According to optB88-vdW, SnPtTe4 [C2/m] has a formation energy per atom of -0.2 eV atom⁻¹.
At the PW91 level, In3Ga2AlN6 [P3m1] (remark: doubtful: it includes the strain energy of another functional's geometry) shows a formation energy per atom of -0.2 eV atom⁻¹.
At the MACE-MPA-0 (machine-learned potential) level, Pb2NbTiO6 [P4/mmm] shows a formation energy per atom of -2.3 eV atom⁻¹.
According to GGA-PBEsol, InGaAl2N4 [P-42m] has a formation energy per atom of -0.9 eV atom⁻¹.
At the BLYP level, Sc4YN5 [I4/mmm] shows a formation energy per atom of -1.9 eV atom⁻¹.
According to r²SCAN, Ti2NbMoC4 [P2/m] has a formation energy per atom of -0.7 eV atom⁻¹.
According to GGA-PBEsol, AuCuSn2 [Pmma] has a formation energy per atom of -0.1 eV atom⁻¹.
According to GGA-PBEsol, Cr4C3N [Pm-3m] (remark: not the ground state) has a formation energy per atom of -0.1 eV atom⁻¹.
According to GGA-PBEsol, BiAl3O6 [Cm] (remark: doubtful: it includes the strain energy of another functional's geometry) has a formation energy per atom of -2.4 eV atom⁻¹.
At the LDA level, Hf2TiMoSi4 [Pmmm] (remark: doubtful: it includes the strain energy of another functional's geometry) shows a formation energy per atom of -0.4 eV atom⁻¹.
At the SevenNet-l3i5 (machine-learned potential) level, lithium aluminum telluride [R-3m] shows a formation energy per atom of -0.6 eV atom⁻¹.
According to PET-OMat-S (machine-learned potential), CuCoSeTe [R3m] has a formation energy per atom of 0.0 eV atom⁻¹.